DFT results

PdCo3 (Pm-3m) by PBEsol (remark: without LO-TO splitting) → ω_max(Γ) 243 cm-1